Al2GaP2As [P3m1]
functional: LDA
atomic volume: 20.8 Å³ per atom